Calculated properties

compound  system  functional  remark  Ti 2p3/2 core-electron binding energy (CEBE) from EF on a scale anchored to one measured line [eV]
TiN(100) (clean surface)  surface Ti atom (bonded to 5 N, and to N of the adsorbate; 0.2 Å above the adsorbate-free surface's top heavy atom) beside the adsorbed product of the step Hf(NMe2)4 → Hf(NMe2)3* + NMe2*, coverage = 0.86/nm2  RPBE ΔSCF on r²SCAN+rVV10 geometries  its lab check passed, but had no case like this; the program warned about the relaxation's electronic state; its calibration, in a metal, may not carry over; the product may have lower forms  455.18
clean C54-TiSi₂(001)  surface Ti atom (bonded to 6 Si, and to O of the adsorbate; level with the adsorbate-free surface's top heavy atom) beside reacted N2O (split into N2 (on Ti) and O (on Si and Ti)), coverage = 0.64/nm2  RPBE ΔSCF on r²SCAN+rVV10 geometries  its lab check passed, but had no case like this; the thin slab distorts; the surface is metastable, as it has a lower form; its calibration, in a metal, may not carry over; other products may be lower  454.13